Simulation summary

Si0.5Ge0.5(100)-(2×1) slab with every dimer atom bonded to a single Cl, etch step (*Si)GeCl3 + Cl(g) → *Si• + GeCl4(g) (Cl• breaking the last Ge-Si back bond, from the Ge side; once the site has reacted with 2 Cl2), Ge site, starting bonds (Å): Cl 2.17, Cl 2.17, Cl 2.17, Si 2.52, cell 1.22 nm² | r2SCAN+rVV10 (remark: includes the strain of a crowded layer; one random arrangement of the alloy) | zero-point correction to the activation barrier (from the adsorbed state): -0.01 eV
silanol-terminated alpha-quartz SiO2 (0001) surface, 9.7 OH nm⁻², all geminal, etch step (*O)2SiF(OH) + HF(g) + NH3(g) → (*O)SiF2(OH) + *OH + NH3(g) (HF breaking the Si-O back bond, with NH3 as the proton's relay), surface area of 1.44 nm² per cell | r2SCAN+rVV10 | zero-point correction to the activation barrier (from the adsorbed state): -0.06 eV | zero-point correction to the transition-state energy (relative to the separated reactants): 0.17 eV | zero-point correction to the reaction energy (from the separated reactants to the separated products): 0.09 eV
chlorinated α-Al2O3(0001), with 5.1 terminal Cl and 5.1 bridging OH per nm², reaction O-H* + ZnEt2 → O-ZnEt* + C2H6 (first ligand exchange), 1.37 nm² cell | r2SCAN+rVV10 | zero-point correction to the activation barrier (from the adsorbed state): -0.14 eV | zero-point correction to the transition-state energy (relative to the separated reactants): -0.13 eV | zero-point correction to the adsorption energy before reaction: 0.01 eV | zero-point correction to the reaction energy (from the separated reactants to the separated products): -0.03 eV